Mg1 Se2 Zn1 (R-3m), (0001) biaxial strain, ε = -1% / DFT (PBEsol) / aggregate shear-wave velocity V_S 2.728 km/s / θ_D^el 338.8 K
L12 LuAl3 (Pm-3m) / DFT (PBEsol) / electronic DOS in a window of about ±0.2 eV centered on the Fermi energy 0.317 states/eV per atom / polycrystalline shear modulus in the Voigt-Reuss-Hill approximation 70.21 GPa / E_VRH 165.8 GPa / C11 175.4 GPa / C12 42.09 GPa / C44 72.70 GPa
CuAu-ordered InGaP2 (P-4m2) / HSE06@PBE / calculated energy gap 1.74 eV; vs experiment: Ga0.5In0.5P (alloy, F-43m): band gap = 1.9 eV (298 K, direct, disordered, lattice-matched to GaAs, spectroscopic ellipsometry)
Al1 C2 Zr1 (R-3m) / SevenNet-0 (machine-learned potential) (remark: without LO-TO splitting) / highest Γ-point phonon frequency 756 cm-1